Simulation summary

We ran PBEsol (partly with r2SCAN force constants) + T-matrix and Boltzmann transport on an Er dopant on a Si site in 3C-silicon carbide (charge -1, no free-carrier scattering, 1e20 defects/cm³) (remark: the same calculation in r2SCAN missed its lab check on dopants that give free carriers; the defect's scattering is probably a little low; from a small supercell, whose images affect the defect strongly) and found that its phonon thermal conductivity at 300 K with defect-induced force-constant changes but no mass difference is 235 W/m-K.